{"compound": "anti-Ruddlesden-Popper Sr4Sb2O", "space_group": "I4/mmm", "method": "GGA-PBEsol", "formation energy [eV per atom]": -1.62}
{"compound": "monoclinic Ba₃Sr₃O₂S₄", "space_group": "Cm", "method": "r²SCAN", "cell volume per atom [Å³/atom]": 26.5}
{"compound": "HfTe4", "space_group": "P4/mcc", "method": "vdW-DF-cx", "average DOS within approximately ±0.2 eV of the Fermi level [states/eV per atom]": 0.274}
{"compound": "half-Heusler TiPtGe", "space_group": "F4̄3m", "method": "PET-MAD-S 1.6+D3(BJ) (machine-learned potential)", "cell volume per atom [Å³/atom]": 17.3}